{"formula": "InGa3N2As2", "sg": "No. 160", "xc": "DFT-PBEsol", "modulus of rigidity (Hill average) [GPa]": 39.89, "polycrystalline Young's modulus (Hill) [GPa]": 103.9, "C11 [GPa]": 138.0, "C12 [GPa]": 54.78, "C13 [GPa]": 51.64, "C33 [GPa]": 208.7}
{"formula": "IrNiSn4", "sg": "P4/mmm", "case": "(101) surface, 14.5 Å film", "xc": "DFT-PBEsol", "electronic density of states near the Fermi level (within about 0.2 eV) [states/eV per atom]": 0.335}
{"formula": "ordered Mg0.5Zn0.5O", "sg": "No. 115", "case": "neutral antisite Mg on the Zn sublattice (Mg_Zn), cell size N_atoms = 32", "xc": "evGW0@r2SCAN", "computed largest energy gap near the Fermi level [eV]": 4.396, "computed highest occupied to lowest unoccupied eigenvalue gap [eV]": 4.396, "lab value": "Mg0.5Zn0.5O (alloy): band gap = 4.5 eV (film)"}
{"formula": "PtTe", "sg": "R-3m", "case": "W substituting for Pt, 1 in 14", "xc": "optB88-vdW", "electronic density of states near the Fermi level (within about 0.4 eV) [states/eV per atom]": 0.467}